* Cu2Al3 in P-3m1, free-standing 0.86 nm diameter [0001] nanowire, 20 atoms per repeat, as Al12Cu8: r2SCAN density of states at the Fermi level 0.262 states/(eV atom)
* sapphire (aluminium oxide), Ge–vacancy complex (Ge_{Al}–V_{O}), spin magnetic moments of 1 and 0 μB in charge states -2 and -3, respectively: HSE06 (remark: the same atoms are lower as another defect) (2-/3-) CTL above the VBM 7.00 eV, (2-/3-) CTL below the CBM 1.11 eV
* Ni substituting for Al at the Σ3 (112)[1-10] symmetric tilt grain boundary in L12 Al3Sc, one solute atom per 1.64 nm²: r2SCAN (remark: not checked against measurements; the host has moments that may be an artifact; the cut leaves faces that lie above the crystal's plain ones) change in ideal work of separation per segregant atom, Rice-Wang thermodynamic model, segregant remaining at its as-fractured site (negative if embrittling) 0.62 eV, W_sep(segregated) − W_sep(clean), as-cleaved solute position 0.06 J m⁻², free surface segregation energy E_seg (bulk Al₃Sc substitutional reference, solute not moved from its as-cleaved site, exothermic negative) 0.42 eV
* antimony-doped ZnTe (F-43m) with a dopant concentration of 5.6×10²⁰ atoms/cm³ (3.12% of the tellurium replaced), neutral dopant repeated periodically, cell clamped at the dopant-free r2SCAN+rVV10 lattice, SO coupling ignored: TASK on r2SCAN geometries (remark: the same calculation in HSE06 missed its lab check) rigid-band blue shift of the absorption edge of the undoped host at the same hole density 0.281 eV, conductivity effective mass of the undoped host with the same number of holes in the rigid-band model 0.518 m_0, unscreened plasma energy Ep for an equal density of holes in the frozen band structure of the undoped crystal 1.22 eV
* gaseous WF5(SMe), name: pentafluoro(methanethiolato)tungsten: binary-encounter-Bethe (BEB) theory on G0W0 levels//ωB97X-D3(BJ) (remark: not checked against measurements) σ_max (total electron-impact ionization) 16.1 Å², incident electron energy at maximum ionization cross section 96 eV
* gas-phase metathesis SiH₂(CH₂CH₃)(N(CH₃)₂) + Zn(C₂H₅)₂ → SiH(CH₂CH₃)₂(N(CH₃)₂) + ZnH(C₂H₅): transition-state theory with Eckart tunneling on PBE0-D3(BJ)//ωB97X-D3(BJ) (remark: not checked against measurements) log₁₀[k∞(100 °C)/(cm³ molec⁻¹ s⁻¹)] -27.4, log₁₀[k∞(200 °C)/(cm³ molec⁻¹ s⁻¹)] -25.2, log₁₀[k∞(300 °C)/(cm³ molec⁻¹ s⁻¹)] -23.7, log₁₀[k∞(400 °C)/(cm³ molec⁻¹ s⁻¹)] -22.6
* O vacancy in the vicinity of the a-Al₂O₃/a-ZrO₂ interface, z = 2.0 Å into a-ZrO₂ (z = 0 at interface 1), bonding neighbors: 3 Zr: HSE06 (remark: one site in one model; this method missed its lab check) isotropic part of the 91Zr hyperfine tensor at the atom with the largest spin, charge state -1 -173.2 MHz
* orthorhombic titanium disilicide in Cmcm, #63, Nᵢ migration: PBEsol on rescaled r2SCAN geometries (remark: not checked against measurements; an unconverged hop may be higher) migration barrier for 3D diffusion without ZPE correction 1.48 eV, 3D diffusion barrier with r2SCAN zero-point correction 1.45 eV
* amorphous oxide with a metal composition of In:Ga:Zn = 2:1:1, In atom (bonded to 4 O; 3.02 Å from the defect) at interstitial H (charge +1; as a hydroxyl; nearest metals Zn at 2.6 Å, In at 2.7 Å, In at 3.0 Å, In at 3.0 Å and In at 3.0 Å): r2SCAN (remark: not checked against measurements; a learned potential made the glass; includes a lasting rearrangement of the glass; without the cell's charged background, about 0.2 eV higher per unit of positive charge; with the core hole its sign may differ) In 1s XPS binding energy shift (initial-state approximation) referenced to the mean of all In sites in the defect-free film 0.43 eV, In 1s binding energy shift in the initial-state approximation, relative to the same atom without the defect -0.02 eV
* the gas-phase dissociative ionization e⁻ + Sb(SMe)3 → Sb(SMe)2 + SMe⁺ (rearranged) + 2 e⁻: r2SCAN-D4//ωB97X-D3(BJ) (remark: not checked against measurements) reaction threshold energy from thermochemistry at 0 K 10.33 eV
* amorphous In-Ga-Zn oxide (In:Ga:Zn = 1:1:4), Zn atom (bonded to 4 O at 1.92 to 1.99 Å), defect-free, quenched sample 6: r2SCAN with semicore states (remark: such values missed their lab check; a learned potential made the glass) electric quadrupole interaction constant C_Q(⁶⁷Zn) 14.7 MHz
* GaAlSb2 in P-4m2, interstitial C, an ordered alloy: DD-RSH-CAM (remark: a lower state may be missing; this method missed its lab check) most positive thermodynamically stable charge state 1 e
* reaction Hf(CH3)2Cp2* → Hf(CH3)2(Cp)* + (Cp)* on Hf/N-terminated HfN(100): rev-vdW-DF2 (remark: this method missed its lab check; the saddle is mainly another motion than the bond's breaking) saddle-point energy with respect to the gaseous reactant -0.08 eV
* adsorbate-free Mo(110), loss peak (mostly the antisymmetric C-H stretch of CH3 bonded to N) in the infrared difference spectrum (after less before, reacting groups only, field normal to the surface, 20 cm-1 line width) of the step NMe2* → MeN=CH2* + H* (earlier: NMe2 is adsorbed alone), cell area 1.1 nm²: r2SCAN+rVV10 (remark: not checked against measurements; the product may have lower forms) decrease in IR intensity per cell (single-line equivalent, matched by peak height) 1.9 km/mol
* a 4-atom Ti cluster on monolayer MoSe2, unreacted with the surface: rev-vdW-DF2 (remark: the same calculation in r2SCAN+rVV10 missed its lab check; rests on an intact structure that is metastable against reacting with the surface) ΔE(upright or heaped − flat-lying) -0.40 eV
* transition state for diffusion of P into the Si-terminated hexagonal MoSi2(10-11) surface, θ_P = 1.4 atoms/nm², between the lowest surface minimum and the lowest subsurface minimum at depth ≤ 2.15 Å: rev-vdW-DF2 (remark: the saddle leads to a state with a displaced host atom) P vib. freq. (fixed host, lower of 2 modes ⊥ to path) 263 cm⁻¹, vibrational wavenumber of P in the frozen host (upper of two modes normal to the path) 493 cm⁻¹